Mg4AsPN6 (space group Cm, no. 8) / HSE06+BSE / 589 nm refractive index with excitonic contributions included 2.159
BaCaSiBi (space group Pmmm) / DFT (r2SCAN) / ρ 5.504 g/cm³ / average nearest-neighbour interatomic distance 3.441 Å / lattice parameter along the a axis 4.594 Å / b lattice parameter 5.124 Å / c-axis length 5.312 Å / average distance from the Si site to its 12 nearest neighbors 3.548 Å